- (0001)-oriented wurtzite-phase ZnO, surface-hydroxylated to 5.6 bridging OH groups/nm², surface O atom (bonded to H and 2 Zn; accepting an H bond from O, donating an H bond to O; 0.3 Å above the adsorbate-free surface's top heavy atom) beside reacted acetic acid (split into C2H3O2 (on Zn) and H (on O)), θ = 0.92 nm⁻²: r2SCAN ΔSCF on r2SCAN+rVV10 geometries (remark: the slab has an unscreened polarization field; other products may be lower) final-state component of the O 1s CLS (referenced to the substrate line) 1.03 eV